Crystal & Symmetry & System & Theory & Remark & Ionization potential (IP) [eV] & experimental value \\
\hline
GaBP$_{2}$ & P-4m2, No. 115 & (100) slab, film 8.8 angstroms in thickness & r2SCAN+rVV10 & - & 4.89 & - \\
corundum-type Ga$_{2}$O$_{3}$ & - & (0001) slab, film 6.8 angstroms in thickness & PBE & - & 7.07 & - \\
Mg$_{2}$CaSb$_{2}$ & - & (0001)-oriented film, about 8 Å thick, with zinc in place of the outermost magnesium & PBEsol & - & 5.10 & - \\
Y2ScInN4 & C2/m & (010) surface, 5.0 Å film & PBEsol & - & 3.40 & - \\
gamma-In2S3 & P-3m1 & sheet, 2 layers & PBE+D3 & - & 6.78 & - \\
Bi$_{2}$Sb$_{2}$SeTe$_{5}$ & Pm, No. 6 & two-dimensional crystal, 2-layer-thick film & LDA & doubtful & 5.32 & - \\
InBiS$_{3}$ & - & two-dimensional crystal & HSE06@PBE & doubtful & 6.64 & - \\
wurtzite ZnSe & - & (10-10) slab, film 6.9 angstroms in thickness & PBE & - & 5.67 & ZnSe (phase not stated): ionisation energy 6.82 eV (photothreshold) \\
AlGaLi$_{2}$O$_{4}$ & C2/m, No. 12 & (010) slab, film 4.3 angstroms in thickness & PBE+D3 & - & 5.25 & - \\
BiTeI & P3m1 & sheet, 3 layers & PBEsol+D3(BJ) & doubtful & 5.76 & - \\
Ba2Te3 & I41md & (110) surface, 9.4 Å film & PBE & - & 4.39 & - \\
PtCs$_{2}$Br$_{6}$ & - & (110)-oriented film, roughly 8 angstroms thick & PBEsol & - & 6.38 & - \\
wolframite TaInO$_{4}$ & P2/c, No. 13 & (010) slab, film 11.6 angstroms in thickness & PW91 & - & 7.01 & - \\
3C-SiC & F-43m & (110) surface, 6.2 Å film, hydrogen-capped & HSE06@PBE & - & 5.77 & - \\
Sb$_{2}$SeTe$_{2}$ & - & two-dimensional crystal, at an in-plane biaxial strain of +0.75% & revPBE & doubtful & 5.39 & - \\
Al2CO & P-6m2 & (11-20) surface, 3.5 Å film & PBEsol & - & 5.54 & - \\
θ-Al2O3 & C2/m & (100) surface, 17.4 Å film & PBE & - & 6.84 & - \\
HfSn2S5Se & - & sheet & r2SCAN & - & 6.42 & - \\
PbSb$_{2}$Te$_{4}$ & R-3m, No. 166 & two-dimensional crystal, 2-layer-thick film & HSE06 & - & 4.99 & - \\
ordered Sn$_{0.5}$Si$_{0.5}$C & P6$_{3}$mc, No. 186 & (11-20) slab, film 8.4 angstroms in thickness & PBE & - & 4.73 & - \\
CSi$_{3}$ & P3m1, No. 156 & (11-20) slab, film 8.4 angstroms in thickness & LDA & - & 4.81 & - \\
Zn$_{2}$HgSe$_{3}$ & Imm2, No. 44 & (100) slab, film 4.1 angstroms in thickness & HSE06@PBE & - & 6.24 & - \\
orthorhombic tridymite (SiO$_{2}$) & C222$_{1}$, No. 20 & (110) slab, film 13.1 angstroms in thickness & HSE06@PBE & - & 8.26 & SiO2 (amorphous): ionisation energy 9.4 eV \\
WCu$_{2}$S$_{2}$Se$_{2}$ & Cmm2, No. 35 & two-dimensional crystal, number of layers: 1 & PBE+D3(BJ) & doubtful & 5.53 & - \\